{"compound": "Cr3Ga", "space_group": "Pm-3n", "method": "r²SCAN", "shear modulus [GPa]": 70.7, "Young's modulus [GPa]": 169, "Poisson ratio": 0.20, "density [g/cm³]": 6.53, "hydrostatic bulk modulus [GPa]": 92.4, "universal anisotropy index": 0.00}